DFT results

When rhombohedral In$_3$Al$_5$P$_6$As$_2$ [R3m] is calculated with HSE, the calculated min. direct gap is 1.755 eV.
We ran PBEsol0 on trigonal LaHfSbO$_6$ [P312] (-1% biaxial strain in the (11-20) plane) and found that its calculated min. direct gap is 5.871 eV and its median ħω of optical transitions is 11.52 eV.
We ran rev-vdW-DF2 on monoclinic Zr$_2$Sn$_3$Se$_{10}$ [C2/m] (-0.8% uniaxial strain along [010]) (remark: doubtful: the gap is so narrow that the bands may be crossed or inverted) and found that its calculated min. direct gap is 0.354 eV.
When Pb2CaB6O12 [R-3] is calculated with HSE, the calculated min. direct gap is 6.088 eV and the median ħω of optical transitions is 10.78 eV.